Crystal; Space group; Functional; Result
monoclinic Sn2Pd3La2; C2/m; DFT-r2SCAN; E_form -0.85 eV/atom
tetragonal Zn2AuPd6; P42/mnm; DFT-r2SCAN; bulk elastic modulus 168 GPa